Simulation summary

DFT-PBEsol run on IrRh₂Zn (#119), neutral Rh antisite on the Zn site (Rh(Zn)), 32-atom cell finished: electronic DOS in a window of about ±0.4 eV centered on the Fermi energy = 0.854 states/eV per atom
DFT-PBEsol run on Ga6N5As (Cm), neutral Ga vacancy (site 5 of 6), 24-atom cell (remark: doubtful: a label or description may not fit the structure that was computed) finished: electronic DOS in a window of about ±0.4 eV centered on the Fermi energy = 0.146 states/eV per atom
DFT-PBEsol run on ordered Ta₀.₅Nb₀.₅Pd₂ (#65) (remark: doubtful: it relaxed to a cell whose proportions differ from the given one's by over 8%) finished: electronic DOS in a window of about ±0.4 eV centered on the Fermi energy = 0.600 states/eV per atom, mixing energy relative to TaPd₂ and NbPd₂ in the I4/mmm structure = -0.215 meV/atom
AM05 run on Ca₂BN (#12), neutral Ca-site vacancy (V(Ca)) (3-fold site), 24-atom cell finished: electronic DOS in a window of about ±0.4 eV centered on the Fermi energy = 0.341 states/eV per atom
BEEF-vdW run on Ti2ZnGa (P4/mmm), neutral Ga-on-Zn antisite, 32-atom cell finished: electronic DOS in a window of about ±0.4 eV centered on the Fermi energy = 0.859 states/eV per atom
DFT-PBEsol run on ZnGa₈Al₂ (#65), Sn substituting for Al (Sn(Al)), 1 in 6 (remark: doubtful: it relaxed to a cell whose proportions differ from the given one's by over 8%) finished: electronic DOS in a window of about ±0.4 eV centered on the Fermi energy = 0.384 states/eV per atom
SOGGA run on TaWIr₆ (#123) finished: electronic DOS in a window of about ±0.4 eV centered on the Fermi energy = 0.469 states/eV per atom
DFT (r2SCAN) run on In4Al2N3AsP2 (R3) finished: electronic DOS in a window of about ±0.4 eV centered on the Fermi energy = 0.251 states/eV per atom
HSE06+D3(BJ) run on NbWS₄ (#160), neutral S-site vacancy (V(S)) (site 7 of 8), 36-atom cell finished: electronic DOS in a window of about ±0.4 eV centered on the Fermi energy = 0.325 states/eV per atom
DFT (r2SCAN) run on Hf₂NiAl₃ (#194), Zr substituting for Hf (Zr(Hf)), 1 in 12 finished: electronic DOS in a window of about ±0.4 eV centered on the Fermi energy = 0.776 states/eV per atom
DFT-PBEsol run on Y2Pt (Pnma) finished: electronic DOS in a window of about ±0.4 eV centered on the Fermi energy = 0.926 states/eV per atom
DFT (LDA) run on Co₃NiS₈ (#12) finished: electronic DOS in a window of about ±0.4 eV centered on the Fermi energy = 0.665 states/eV per atom
DFT (r2SCAN) run on Sc₁₀Sn₃Sb₃ (#189), neutral Sb-site vacancy (V(Sb)), 32-atom cell finished: electronic DOS in a window of about ±0.4 eV centered on the Fermi energy = 0.865 states/eV per atom
TM run on Ti₃Sn (#221), Be substituting for Sn (Be(Sn)), 1 in 8 finished: electronic DOS in a window of about ±0.4 eV centered on the Fermi energy = 1.408 states/eV per atom
DFT-PBEsol run on W₃Mo₄ (#139), neutral Mo-site vacancy (V(Mo)) (site 2 of 2), 35-atom cell finished: electronic DOS in a window of about ±0.4 eV centered on the Fermi energy = 0.574 states/eV per atom
DFT (r2SCAN) run on W₃Cr₂N₅ (#187), neutral N-site vacancy (V(N)) (next to 6 W), 40-atom cell finished: electronic DOS in a window of about ±0.4 eV centered on the Fermi energy = 0.642 states/eV per atom
DFT (r2SCAN) run on TiSi2 (C2/c), Nb substituting for Ti, 1 in 10 finished: electronic DOS in a window of about ±0.4 eV centered on the Fermi energy = 0.285 states/eV per atom
mBEEF run on FeRhNi₆ (#187), neutral Rh antisite on the Ni site (Rh(Ni)) (site 2 of 2), 24-atom cell finished: electronic DOS in a window of about ±0.4 eV centered on the Fermi energy = 0.842 states/eV per atom, spin polarisation near the Fermi level = -56.36 %, net spin magnetisation per cell = 25.87 Bohr magnetons, maximum site-projected spin moment = 3.213 Bohr magnetons
rMS-RPBEl run on niobium diselenide (#194), As substituting for Nb (As(Nb)) (site 1 of 2), 1 in 12 finished: electronic DOS in a window of about ±0.4 eV centered on the Fermi energy = 0.595 states/eV per atom
DFT-PBEsol run on ZrTa₃C₄ (#139), neutral C-site vacancy (V(C)) (next to 5 Ta and 1 Zr), 40-atom cell finished: electronic DOS in a window of about ±0.4 eV centered on the Fermi energy = 0.302 states/eV per atom
LDA (VWN) run on V3S4 (C2/m) finished: electronic DOS in a window of about ±0.4 eV centered on the Fermi energy = 0.641 states/eV per atom, spin polarisation near the Fermi level = 13.91 %, maximum site-projected spin moment = 1.428 Bohr magnetons
r2SCAN+SOC run on LaAg6Al6 (C2/m), neutral Al-on-Ag antisite (site 1 of 3), 26-atom cell finished: electronic DOS in a window of about ±0.4 eV centered on the Fermi energy = 0.310 states/eV per atom
AM05 run on Hf₃Rh₂In₃ (#189), Pt substituting for Rh (Pt(Rh)), 1 in 6 (remark: doubtful) finished: electronic DOS in a window of about ±0.4 eV centered on the Fermi energy = 0.488 states/eV per atom
hybrid DFT (HSE06) run on RuCoAl (#216), neutral Al antisite on the Ru site (Al(Ru)), 24-atom cell finished: electronic DOS in a window of about ±0.4 eV centered on the Fermi energy = 0.421 states/eV per atom, spin polarisation near the Fermi level = -22.40 %, net spin magnetisation per cell = 20.05 Bohr magnetons, maximum site-projected spin moment = 2.189 Bohr magnetons